{"formula": "Y5NiSe4", "sg": "I4/m", "case": "(110) surface, 12.6 Å film", "xc": "LDA", "density of states within about 0.2 eV of the Fermi level [states/eV per atom]": 0.788}
{"formula": "Ir3V", "sg": "Pm-3m, #221", "case": "W dopant on an Ir site, substituted fraction x = 1/24", "xc": "r2SCAN", "lattice constant a [Å]": 3.816, "mean distance from the doped site to its 12 nearest neighbours [Å]": 2.707, "change in volume per atom [%]": 0.478}